r2SCAN ΔSCF on r2SCAN+rVV10 geometries run on fluorinated monoclinic HfO2(-111), with 18.3 F per nm², C atom (bonded to 3 H and C; one of 6 alike) of intact adsorbed SiH2(NHtBu)2, coverage 0.76 per nm² (remark: not checked against measurements; the surface is metastable, as it has a lower form; a bond of the surface opens) finished: core-level C 1s binding-energy shift (relative to C bonded to 3 H and C in gaseous SiH2(NHtBu)2) = -0.19 eV, initial-state part of the C 1s shift (relative to C bonded to 3 H and C in gaseous SiH2(NHtBu)2) = 0.69 eV, final-state (screening) part of the C 1s shift (relative to C bonded to 3 H and C in gaseous SiH2(NHtBu)2) = -0.88 eV
r2SCAN ΔSCF on r2SCAN+rVV10 geometries run on a-SiO2 (4.1 OH/nm²), C atom (in C8H20HfN2; bonded to 2 H, N and C; one of 4 alike) of the adsorbed product of the step O-H* + O-Hf(NEt2)3* → (O)2Hf(NEt2)2* + HNEt2 (earlier: Hf(NEt2)4 binds at O-H and loses NEt2 as HNEt2), adsorbed at a surface density of 0.69 × 10¹⁴ per cm² (remark: not checked against measurements; one small patch, and a learned potential made the glass; the surface is metastable, as it has a lower form; the product may have lower forms) finished: core-level C 1s binding-energy shift (relative to C bonded to 2 H, N and C in gaseous Hf(NEt2)4, a mean over 8 such atoms) = -0.09 eV, initial-state part of the C 1s shift (relative to C bonded to 2 H, N and C in gaseous Hf(NEt2)4, a mean over 8 such atoms) = 0.46 eV, final-state (screening) part of the C 1s shift (relative to C bonded to 2 H, N and C in gaseous Hf(NEt2)4, a mean over 8 such atoms) = -0.55 eV
PBEsol ΔSCF on r2SCAN+rVV10 geometries run on (010) β-Ga2O3 hydroxylated to 5.8 bridging and 5.8 terminal OH/nm², C atom (in C6H6N; bonded to H and 2 C; one of 5 alike) of the adsorbed product of the step OH* + aniline → NHPh* + H2O, adsorbed at a surface density of 0.73 × 10¹⁴ per cm² (remark: not checked against measurements; the product may have lower forms) finished: core-level C 1s binding-energy shift (relative to C bonded to H and 2 C in gaseous aniline, C-C 1.39 to 1.40 Å) = -1.21 eV
PBEsol ΔSCF on HSE06 geometries run on 4H-SiC substrate with its polar faces covered by nitrided SiO2, C atom (bonded to 4 Si at 1.81 to 1.98 Å; 2.8 Å from the defect's centre; 1.3 Å into the 4H-SiC from the interface at the Si face (0001) of 4H-SiC) at interstitial H (charge +1; 1.5 Å into the amorphous SiO2 from the interface at the Si face (0001) of 4H-SiC) in a stack (remark: atoms' shifts narrowly missed their lab check; one small model of the interface; includes a wider rearrangement of the stack; atoms move off their sites) finished: C 1s BE shift vs. the same atom without the defect = 2.22 eV, initial-state C 1s binding energy shift relative to the same atom in the defect-free structure = 2.42 eV, final-state relaxation contribution to the C 1s BE shift vs. the same atom with no defect = -0.20 eV
r2SCAN ΔSCF on r2SCAN+rVV10 geometries run on clean TiN(100) surface, C atom (in C4H10O3P; bonded to 2 H and 2 C; one of 2 alike) of reacted BuPO3H2 (split into C4H10O3P (on Ti) and H (on Ti)), adsorbed at a surface density of 0.56 × 10¹⁴ per cm² (remark: not checked against measurements; other products may be lower; the hole is probably overscreened in this small cell; a charge-transfer final state, so the main line may lie higher) finished: core-level C 1s binding-energy shift (relative to C bonded to 2 H and 2 C in gaseous BuPO3H2, a mean over 2 such atoms, after adding the adsorbate-free surface's work function) = -1.76 eV, final-state (screening) part of the C 1s shift (relative to C bonded to 2 H and 2 C in gaseous BuPO3H2, a mean over 2 such atoms, after adding the adsorbate-free surface's work function) = -0.81 eV
r2SCAN ΔSCF on r2SCAN+rVV10 geometries run on bare Ir(111), C atom (bonded to N and 3 C) of intact adsorbed Ta(NtBu)(NEt2)3, coverage 0.63 per nm² (remark: not checked against measurements) finished: core-level C 1s binding-energy shift (relative to C bonded to N and 3 C in gaseous Ta(NtBu)(NEt2)3, after adding the adsorbate-free surface's work function) = 0.53 eV, initial-state part of the C 1s shift (relative to C bonded to N and 3 C in gaseous Ta(NtBu)(NEt2)3, after adding the adsorbate-free surface's work function) = 2.35 eV, final-state (screening) part of the C 1s shift (relative to C bonded to N and 3 C in gaseous Ta(NtBu)(NEt2)3, after adding the adsorbate-free surface's work function) = -1.82 eV
HSE06 ΔSCF on r2SCAN+rVV10 geometries run on clean MgO(100) surface, C atom (bonded to 3 H and Si; one of 3 alike) of intact adsorbed SiMe3(NMe2), adsorbed at a surface density of 0.71 × 10¹⁴ per cm² (remark: not checked against measurements) finished: C 1s binding energy shift vs. C bound to 3 H and Si in gas-phase DMATMS = -0.46 eV
r2SCAN ΔSCF on r2SCAN+rVV10 geometries run on hydroxyl-covered (0001) face of alpha-Al2O3 bearing 15.3 bridged OH groups per square nanometre, C atom (in a molecule with no bond to the surface; bonded to 4 C) of intact adsorbed dicobalt hexacarbonyl tert-butylacetylene, adsorbed at a surface density of 0.73 × 10¹⁴ per cm² (remark: not checked against measurements) finished: core-level C 1s binding-energy shift (relative to C bonded to 4 C in gaseous CCTBA) = -0.87 eV, initial-state part of the C 1s shift (relative to C bonded to 4 C in gaseous CCTBA) = -0.22 eV, final-state (screening) part of the C 1s shift (relative to C bonded to 4 C in gaseous CCTBA) = -0.65 eV
PBEsol ΔSCF on r2SCAN+rVV10 geometries run on OH/H-terminated Si(100)-(2×1) (one of each per dimer, all OH on the same side of the dimer row), C atom (in a molecule with no bond to the surface; bonded to 2 H and 2 C) of intact adsorbed EtCOOH, adsorbed at a surface density of 0.85 × 10¹⁴ per cm² (remark: not checked against measurements; the surface is metastable, as it has a lower form; at best metastable, as a reacted form is lower) finished: core-level C 1s binding-energy shift (relative to C bonded to 2 H and 2 C in gaseous EtCOOH) = -1.27 eV
r2SCAN ΔSCF on r2SCAN+rVV10 geometries run on bare (111)-oriented rhodium surface, C atom (in CO; bonded to O, and to Rh of the surface) of reacted Cr(CO)6 (split into C4CrO4 (on Rh) and 2 × CO (on Rh)), adsorbed at a surface density of 1.01 × 10¹⁴ per cm² (remark: not checked against measurements; other products may be lower) finished: C 1s CLS with the bare substrate's work function added, vs. gaseous Cr(CO)6 (C site bonded to O and Cr) = -2.45 eV, initial-state part of the C 1s shift (relative to C bonded to O and Cr in gaseous Cr(CO)6, after adding the adsorbate-free surface's work function) = 0.04 eV, final-state (screening) part of the C 1s shift (relative to C bonded to O and Cr in gaseous Cr(CO)6, after adding the adsorbate-free surface's work function) = -2.49 eV
PBEsol ΔSCF on r2SCAN+rVV10 geometries run on Ru(0001) with 1 ML of H in fcc sites, C atom (in C10H31N5Ta, which has no bond to the surface; bonded to 3 H and N; one of 10 alike) of reacted Ta(NMe2)5 (turned into C10H31N5Ta (with H from the slab, with no bond to the surface)), adsorbed at a surface density of 0.99 × 10¹⁴ per cm² (remark: not checked against measurements; other products may be lower; the hole is probably overscreened in this small cell; a charge-transfer final state, so the main line may lie higher) finished: C 1s binding energy plus the adsorbate-free surface's work function, minus the 1s binding energy of C bonded to 3 H and N in gas-phase Ta(NMe2)5 = 0.90 eV
PBEsol ΔSCF on r2SCAN+rVV10 geometries run on hydroxylated anatase TiO2(001), with 4.7 terminal OH per nm², C atom (in C2H4O; bonded to 3 H and C) of reacted MeCHO (turned into C2H5O2 (with OH from the slab, on Ti)), coverage 0.78 per nm² (remark: not checked against measurements; the real surface's full reconstruction is left out; other products may be lower) finished: core-level C 1s binding-energy shift (relative to C bonded to 3 H and C in gaseous MeCHO) = -1.37 eV
PBEsol ΔSCF on r2SCAN+rVV10 geometries run on wurtzite ZnO(10-10) hydroxylated to 3.0 terminal and 3.0 bridging OH plus 3.0 adsorbed H2O per nm², C atom (in C5H5Mg; bonded to H, 2 C and Mg; one of 5 alike) of the adsorbed product of the step O-H* + MgCp2 → O-Mg(C5H5)* + CpH, adsorbed at a surface density of 0.75 × 10¹⁴ per cm² (remark: not checked against measurements; the product may have lower forms) finished: chemical shift of the C 1s binding energy against C with H, 2 C and Mg neighbours in magnesocene vapour = -1.77 eV
PBEsol ΔSCF on r2SCAN+rVV10 geometries run on pristine (-111) facet of m-ZrO2, C atom (bonded to 3 H and O) of intact adsorbed SiMe3(OMe), adsorbed at a surface density of 0.75 × 10¹⁴ per cm² (remark: not checked against measurements; at best metastable, as a reacted form is lower) finished: C 1s binding energy shift with respect to C bonded to 3 H and O in gaseous methoxytrimethylsilane = -0.28 eV
PBEsol ΔSCF on r2SCAN+rVV10 geometries run on bare NiSi(010), in the setting Pnma, whose b is the shortest axis, C atom (bonded to O and Ni, and to Si of the surface) of intact adsorbed Ni(CO)4, coverage 0.89 per nm² (remark: not checked against measurements; the thin slab distorts; the surface is metastable, as it has a lower form; partly dissociated, with a bond stretched by over 18%; at best metastable, as a reacted form is lower) finished: C 1s CLS with the bare substrate's work function added, vs. gaseous Ni(CO)4 (C site bonded to O and Ni) = -3.59 eV
PBEsol ΔSCF on r2SCAN geometries run on diamond-cubic Ge [Fd-3m], Bi on Ge's site next to C on Ge's site, at the measured lattice, charge -1, atom: C with 3 Ge at 1.98 to 2.00 Å, part of the defect (remark: such values missed their lab check; one k-point can split like atoms by about 0.3 eV; less sure, as charge may have moved towards the hole) finished: C 1s core-level shift with respect to C_Ge in the 0 charge state = -1.34 eV
r2SCAN ΔSCF on r2SCAN+rVV10 geometries run on W(110), with half a layer of O in threefold hollows (2×1), C atom (in C3H9Si; bonded to 3 H and Si; one of 3 alike) of reacted SiMe3Cl (split into C3H9Si (on O) and Cl (on W)), coverage 0.88 per nm² (remark: not checked against measurements; other products may be lower) finished: C 1s CLS (reference: C bonded to 3 H and Si in gaseous SiMe3Cl, adsorbate-free surface WF added) = -0.95 eV, initial-state part of the C 1s shift (relative to C bonded to 3 H and Si in gaseous SiMe3Cl, after adding the adsorbate-free surface's work function) = 0.71 eV, final-state (screening) part of the C 1s shift (relative to C bonded to 3 H and Si in gaseous SiMe3Cl, after adding the adsorbate-free surface's work function) = -1.66 eV
r2SCAN ΔSCF on r2SCAN+rVV10 geometries run on bare β-Si3N4(0001), C atom (in C2F3; bonded to 2 F and C, and to Si of the surface) of reacted hexafluorobutadiene (split into C2F3 (on N and Si), C2F2 (on N and Si) and F (on Si)), coverage 0.67 per nm² (remark: not checked against measurements; the surface is metastable, as it has a lower form; other products may be lower; less sure, as electrons probably drifted into a level that the hole pulls down) finished: C 1s BE shift (reference: C attached to C and 2 F in C4F6 vapor) = -1.55 eV, final-state contribution to the C 1s core-level shift relative to C bonded to 2 F and C in gas-phase C4F6 = -1.30 eV
RPBE ΔSCF on r2SCAN+rVV10 geometries run on bare (110)-oriented molybdenum surface, C atom (bonded to 2 H, N and C; one of 6 alike) of intact adsorbed Ta(NtBu)(NEt2)3, adsorbed at a surface density of 0.65 × 10¹⁴ per cm² (remark: not checked against measurements) finished: core-level C 1s binding-energy shift (relative to C bonded to 2 H, N and C in gaseous Ta(NtBu)(NEt2)3, a mean over 6 such atoms, after adding the adsorbate-free surface's work function) = -0.86 eV
RPBE ΔSCF on r2SCAN+rVV10 geometries run on bare RuAl(110), C atom (bonded to H and 2 C, and to Al and Ru of the surface; one of 2 alike) of intact adsorbed (benzene)(1,3-cyclohexadiene)ruthenium, coverage 1.00 per nm² (remark: not checked against measurements; partly dissociated, with a bond stretched by over 18%; at best metastable, as a reacted form is lower) finished: core-level C 1s binding-energy shift (relative to C bonded to H, 2 C and Ru in gaseous Ru(C6H6)(chd), a mean over 6 such atoms, after adding the adsorbate-free surface's work function) = -1.10 eV
HSE06 ΔSCF on r2SCAN+rVV10 geometries run on clean GaAs(110) surface, C atom (bonded to 3 H and Si; one of 6 alike) of intact adsorbed SiMe3(NHSiMe3), adsorbed at a surface density of 0.74 × 10¹⁴ per cm² (remark: not checked against measurements) finished: core-level C 1s binding-energy shift (relative to C bonded to 3 H and Si in gaseous SiMe3(NHSiMe3)) = 0.04 eV
HSE06 ΔSCF on r2SCAN+rVV10 geometries run on AlN(0001) surface with three F atoms per four surface Al atoms, C atom (bonded to 3 H and C; C-C 1.55 Å) of intact adsorbed ZnEt2, adsorbed at a surface density of 1.00 × 10¹⁴ per cm² (remark: not checked against measurements; the slab has an unscreened polarization field; at best metastable, as a reacted form is lower; a bond of the surface opens) finished: C 1s core-level shift (CLS) relative to C bonded to 3 H and C in gas-phase ZnEt2 = 1.12 eV
HSE06 ΔSCF on r2SCAN geometries run on 4H-silicon carbide [P63mc, No. 186], sulfur replacing carbon adjacent to the carbon vacancy, 4H polytype, charge +2, on the C site with 4 Si at 1.89 Å and the C site with 4 Si at 1.88 to 1.90 Å, atom: C with 4 Si at 1.88 to 1.94 Å, 3.0 Å from the defect (remark: such values missed their lab check) finished: C 1s XPS chemical shift vs. the equivalent site in the defect-free crystal = 0.95 eV, C 1s core-level binding energy shift relative to the average over C sites in the perfect crystal = 0.98 eV
PBEsol ΔSCF on r2SCAN+rVV10 geometries run on bare (100)-oriented copper surface, C atom (bonded to 3 C and Ru) of intact adsorbed Ru(EtCp)2, adsorbed at a surface density of 0.99 × 10¹⁴ per cm² (remark: not checked against measurements; partly dissociated, with a bond stretched by over 18%) finished: core-level C 1s binding-energy shift (relative to C bonded to 3 C and Ru in gaseous Ru(EtCp)2, after adding the adsorbate-free surface's work function) = -0.47 eV
RPBE ΔSCF on r2SCAN+rVV10 geometries run on bare (111)-oriented palladium surface, C atom (in C5H5; bonded to H and 2 C, and to Pd of the surface; one of 5 alike) of reacted MgCp2 (split into C5H5Mg (on Pd) and C5H5 (on Pd)), adsorbed at a surface density of 0.95 × 10¹⁴ per cm² (remark: not checked against measurements; other products may be lower) finished: core-level C 1s binding-energy shift (relative to C bonded to H, 2 C and Mg in gaseous MgCp2, after adding the adsorbate-free surface's work function) = -0.72 eV
PBEsol ΔSCF on r2SCAN+rVV10 geometries run on clean c-TaN(100) with a distorted structure, C atom (bonded to 3 H and C; one of 4 alike) of intact adsorbed Zr(NEtMe)4, adsorbed at a surface density of 0.65 × 10¹⁴ per cm² (remark: not checked against measurements; the thin slab distorts; the surface is metastable, as it has a lower form; the slab is probably too thin, so it may be 0.4 eV off; the hole is probably overscreened in this small cell; a charge-transfer final state, so the main line may lie higher) finished: core-level C 1s binding-energy shift (relative to C bonded to 3 H and C in gaseous Zr(NEtMe)4, after adding the adsorbate-free surface's work function) = -0.28 eV